formula & symmetry & system & theory & remark & energy of formation [eV/atom] \\
\hline
Ni2PtTe3Se3 & R3 & - & rev-vdW-DF2 & - & -0.3 \\
Zn2CuBa & R-3m & - & SOGGA & doubtful: it includes the strain energy of another functional's geometry & -0.1 \\
W13NbTa2 & Amm2 & - & DFT (LDA) & doubtful: it includes the strain energy of another functional's geometry & 0.0 \\
CuRb2Cs3Sb2 & R-3m & - & DFT-HSE06 & - & -0.4 \\
Hg3Pb3SeTe2S3 & Cm & - & DFT-PBEsol & - & -0.2 \\
monoclinic V6C5 & C2/m & - & DFT-r2SCAN & - & -0.7 \\
V2Ni8AlGa & P-1 & - & PET-OMat-S (machine-learned potential) & - & -0.3 \\
Ga4Pd3Ba & P4/mmm & - & SG4 & - & -0.5 \\
MoSiC2 & R3m & - & PET-MAD-S 1.6 (machine-learned potential) & - & 0.2 \\
Ti4SiN3 & P63/mmc & - & DFT (LDA) & doubtful: it includes the strain energy of another functional's geometry & -2.0 \\
V2CS2 & P-3m1 & free-standing 2D crystal, 1 layer & HSE06+D3(BJ) & doubtful: it includes the strain energy of another functional's geometry & -0.8 \\
Nb5Se2 & I4/mmm & - & r2SCAN+D3(BJ) & - & -0.5 \\